| Formula | Theory | Remark | Thermochemical threshold energy at 0 K [eV] |
|---|---|---|---|
| the gas-phase dissociative ionization e⁻ + P(vinyl)2 → P(vinyl)⁺ (rearranged) + C2H3 + 2 e⁻ | ωB97M-V//ωB97X-D3(BJ) | not checked against measurements | 11.89 |